ωB97M-V/C-PCM//B3LYP-D4 run on the aqueous oxidation of the Si-H bond of Si(SiH3)(NH2)(OH)-H (a cluster model of silicon with nitrogen) by HO2⁻, 3 further explicit waters, etchant at 1 mol/L, multistep oxidation (remark: this method missed its lab check) finished: free energy of the pre-reaction complex with respect to the isolated reactants at 25 °C = -4.9 kJ mol⁻¹, ΔG_TS1 relative to the sum of the isolated reactants (Si–O bond making, T = 25 °C) = 14.2 kJ mol⁻¹, Gibbs free energy of the intermediate (adduct) relative to the separated reactants at 25 °C = -2.0 kJ mol⁻¹, ΔGPC relative to isolated reactants (T = 25 °C) = -447.8 kJ mol⁻¹
DFT-HSE06 run on cubic diamond (C), As–N defect pair (As_C–N_C), lowest-energy structure taken separately for each charge (remark: the pair may not be bound) finished: defect level E(+2/+1) − Ev, hydrostatic strain with ΔV/V₀ = -1.5% = 2.428 eV, defect level E(+2/+1) − Ev, hydrostatic strain with ΔV/V₀ = +1.5% = 2.283 eV, defect level (+2/+1) above Ev with -2% biaxial strain in the (001) plane, in the energetically preferred orientation = 2.165 eV, defect level (+2/+1) above Ev with +2% biaxial strain in the (001) plane, in the energetically preferred orientation = 1.832 eV, defect level E(+2/+1) − Ev in the most stable orientation, uniaxially stressed along [110] to -1% strain = 2.287 eV, defect level E(+2/+1) − Ev in the most stable orientation, uniaxially stressed along [110] to +1% strain = 2.141 eV
r²SCAN with HSE06 band edges run on monoclinic Ga2O3, interstitial Mn atom (Mn_i) (remark: a lower state may be missing; a further charge may be stable) finished: maximum stable charge state = 4 e, lowest stable charge state q = 0.00 e
r²SCAN+rVV10 run on β-Si3N4(0001) with 6.0 OH and 6.0 NH per nm², reaction Ru(cymene)(chd) → Ru(cymene)* + chd (Ru(cymene)(chd) = (1,3-cyclohexadiene)(p-cymene)ruthenium), 1.50 nm² cell (remark: not checked against measurements; the slab has a lower form) finished: reaction energy to the fully separated products, referenced to the separated reactants = 2.63 eV
PBE0-D3(BJ)//ωB97X-D3(BJ) run on gas-phase dissociative ionization e⁻ + ZnEt2(OMe2) → ZnEt2⁺ + Me2O + 2 e⁻ (remark: not checked against measurements) finished: 0 K thermochemical threshold energy = 8.16 eV
optB88-vdW//r²SCAN+rVV10 run on bare Cu(111), reaction Hf(NO3)4 → HfN4O12* (with its ring open) at a full inhibitor layer of acetic acid (bound by AcOH → C2H3O2* + ½ H2; 6.7 per nm²), less one molecule per cell,, 1.48 nm² cell (remark: not checked against measurements; the inhibitors move aside, over an unknown barrier) finished: energy of the adsorbed products relative to the separated reactants = -1.72 eV
DFT-HSE06 run on zinc-blende ZnSe [#216], interstitial Ni atom (Ni_i), each chemical potential set to the energy per atom of the pure element (remark: a lower state may be missing; a hybrid suits this metal reservoir poorly; not checked against measurements) finished: formation energy ΔEf with the Fermi level at the center of the bandgap = 1.19 eV, defect charge state q (EF at midgap) = 1 e, ΔEf(q = +2) with the Fermi energy at the VBM = -0.28 eV, ΔEf(q = +1) with the Fermi energy at the VBM = -0.02 eV, ΔEf(q = 0) with the Fermi energy at the VBM = 1.86 eV
vdW-DF2 run on hexafluorobutadiene adsorbed on bare Co(0001), undissociated, 1.19 molecules/nm² finished: shortest C_ads–Co_surf bond distance = 1.98 Å
ωB97M-V/SMD//B3LYP-D4 run on process H2O + GeH2(SiH3)2 → GeH2(OH)(SiH3) + SiH4 in the aqueous phase, 1 molar in pure water, molecules treated as undissociated, explicit solvent omitted (remark: checked against only a few measurements) finished: free-energy change ΔG from reactants to products at 25 °C = -3.8 kJ mol⁻¹, change in electronic energy on reaction = 14.4 kJ mol⁻¹
scalar-relativistic r²SCAN run on pair of neutral N and Sn atoms in vacuum, lowest state found, V(r)/(Z_1Z_2e²/4πε_0r) (remark: not checked against measurements) finished: screening function at r = 0.45 Å = 0.0885, screening function at r = 0.5 Å = 0.0729, screening function at r = 0.6 Å = 0.0489, screening function at r = 0.7 Å = 0.0334, screening function at r = 0.8 Å = 0.0232, screening function at r = 0.9 Å = 0.0163
r²SCAN+rVV10 run on CO2 on p(2×2)-O/Ru(0001), 0.25 ML O in hcp hollows, undissociated, 0.99 molecules/nm² finished: net QTAIM charge of the adsorbate = -0.01 e, adsorbate-induced work-function shift, Δφ = -0.33 eV
scalar-relativistic PBE0 run on pair of neutral Al and Ni atoms in vacuum, state: lowest found, energy reference: free atoms (remark: not checked against measurements) finished: interaction potential at an internuclear distance of 0.2 Å = 6962.5 eV, interaction potential at an internuclear distance of 0.25 Å = 4439.3 eV, interaction potential at an internuclear distance of 0.3 Å = 2899.7 eV, interaction potential at an internuclear distance of 0.35 Å = 1955.3 eV, interaction potential at an internuclear distance of 0.4 Å = 1364.8 eV, interaction potential at an internuclear distance of 0.45 Å = 978.4 eV